crystal, symmetry, case, method, remark, result
amorphous phase of LaAlO3, -, "reaction Al-O + H2 → Al-H + H-O of one molecule with one Al-O bond, one scissile bond (1.78 Å, chosen for a low TS), attacked Al center bound to 4 O, leaving-group O to 3 Al and 1 La at 91°, 92° and 175° to the scissile bond", transition-state theory on r²SCAN+rVV10, not checked against measurements; a learned potential made the glass; may be several orders of magnitude too high; the search is unsure in glasses with a metal; the attacked bond doesn't fully break; no tunnelling or back reaction, log10 of the first-order rate constant in s⁻¹ at 25 °C for a molecule adjacent to the bond -3.1; common logarithm of the rate per bond in s⁻¹ at sorption equilibrium with 1 bar of gas at 25 °C -9.3
Si-Si oxidation step for Si in HF/H2O2/H2O solution (cluster model: SiH(SiH3)F-SiH3), -, "1 mol dm⁻³ preassociated etchant, 3 further water molecules treated explicitly, oxidation in more than one elementary step", DLPNO-CCSD(T)/CBS//B3LYP-D4 plus ωB97M-V/SMD solvation, this method missed its lab check; the change with temperature is unreliable, log10 of the reaction rate per bond in 1/s from the Eyring equation at 80 °C with the preassociated etchant complex at 1 M -1.6
CuAu-I Ga0.5Al0.5As, -, "rhenium replacing aluminum, atomically ordered alloy, growth limit most favourable to defect formation, rhenium and aluminum chemical potentials of 0 and -1.09 eV, respectively, measured from the elements", r²SCAN with HSE06 band edges, not checked against measurements, energy of formation for net charge +2 with the electron chemical potential at the VBM 1.81 eV; energy of formation for net charge +1 with the electron chemical potential at the VBM 1.94 eV; energy of formation for net charge 0 with the electron chemical potential at the VBM 2.52 eV; energy of formation for net charge -1 with the electron chemical potential at the VBM 4.29 eV; formation energy ΔE_f with the Fermi level at the center of the bandgap 2.52 eV
As-doped wurtzite GaN (2.08% anion substitution), -, "mechanically free, Ga48N47As cell, homogeneous polarity inversion along the layered hexagonal pathway", PBEsol, not checked against measurements, "activation barrier for ferroelectric switching 468.9 meV per formula unit; reaction energy of polarization switching, E_final − E_initial, without dopant rearrangement 0.0 meV per formula unit; P_s along c (ΔP/2) 132.4 μC/cm2"
ordered Mg0.5Zn0.5Se, No. 115, "ruthenium replacing magnesium, chemically ordered alloy, elemental reservoirs (Δμ_i = 0 for all species)", rev-vdW-DF2 with HSE06 band edges, not checked against measurements, formation energy ΔE_f with the Fermi level at the center of the bandgap 4.69 eV; equilibrium charge state for a mid-gap Fermi level 1 e
anatase (TiO2), -, "complex formed by yttrium replacing titanium and a hydrogen interstitial, spin-1/2 center with charge +1, near-Cs symmetry", HSE06, "a lower, rearranged state exists", combined contribution of all hydrogen atoms to the net spin magnetisation 0.00 electrons; combined contribution of all oxygen atoms to the net spin magnetisation 1.05 electrons; combined contribution of all titanium atoms to the net spin magnetisation -0.05 electrons; combined contribution of all yttrium atoms to the net spin magnetisation 0.00 electrons
V_N near the SiO2/Si3N4 interface, -, 0.7 angstroms inside the Si3N4 (amorphous) from interface 1, r²SCAN, one site in one model; a metastable level in HSE06; the defect moves or rebonds away from this site; the same calculation in HSE06 missed its lab check, "ε(+1/0) − E_VBM, a-Si3N4 2.65 eV"
180° wall with an (010) wall plane in the polar o-phase (Pca2_1) of ZrO2, -, "with the tetragonal pattern reversed and the polar layers in register, which is locally Pbca", PBEsol, not checked against measurements, "E_b for whole-wall migration by one step, oxygen staying within its cation tetrahedron 457.5 mJ/m²; change in polarization across the wall, with oxygen staying in its cation tetrahedron 108.8 μC/cm2"